r2SCAN meta-GGA predicts that a substitutional N impurity at the O site (N_O) in rutile tin dioxide (remark: this charge state isn't settled) has a Bader charge of the N atom (defect charge +1) of -1.09 e.
r²SCAN+rVV10 predicts that a substitutional N impurity at the Te site (N_Te) in α-germanium telluride has a Bader charge of the N atom (defect charge -1) of -1.53 e.
r2SCAN meta-GGA gives N on O's site in tetragonal PbTiO3 [P4mm] (on the 2c site with 2 Ti neighbours at a mean 1.97 Å) a Bader charge of the N atom (defect charge +2) of -0.52 e and a Bader charge of the N atom (defect charge -1) of -1.51 e.
r2SCAN meta-GGA gives a N interstitial defect (Nᵢ) in HZO (HfZrO₄) [Cmmm, no. 65] a Bader charge of the N atom (defect charge +3) of 0.49 e, a Bader charge of the N atom (defect charge +2) of 0.18 e, a Bader charge of the N atom (defect charge +1) of -0.18 e, a Bader charge of the N atom (defect charge 0) of -0.52 e, a Bader charge of the N atom (defect charge -1) of -0.93 e and a Bader charge of the N atom (defect charge -3) of -1.63 e.
r2SCAN meta-GGA gives a N interstitial defect (Nᵢ) in magnesium aluminate spinel a Bader charge of the N atom (defect charge +3) of 0.35 e, a Bader charge of the N atom (defect charge +1) of -0.36 e, a Bader charge of the N atom (defect charge 0) of -0.89 e, a Bader charge of the N atom (defect charge -1) of -1.43 e and a Bader charge of the N atom (defect charge -3) of -2.44 e.
r²SCAN+rVV10 gives a N interstitial defect (Nᵢ) in In₄AsP₃ [P4̄3m, no. 215] (chemically ordered alloy) a Bader charge of the N atom (defect charge 0) of -1.82 e.
HSE06 hybrid DFT predicts that N-for-C substitution in a monoclinic HfO₂(001) stack with Ti₃AlC(001) electrodes on both sides (electrode side of interface 1, 2.1 Å from the interface, 6 Ti neighbours, 7.5×10¹³ /cm²) (remark: one site in one model; run without spin) has a Bader charge of the N atom of -2.08 e.